First-principles data

When HfCoRu2C (space group No. 123) is calculated with r2SCAN, the avg. Bader charge (Hf) is 1.74 e, the avg. Bader charge (Co) is 0.07 e, the avg. Bader charge (Ru) is -0.37 e and the avg. Bader charge (C) is -1.07 e.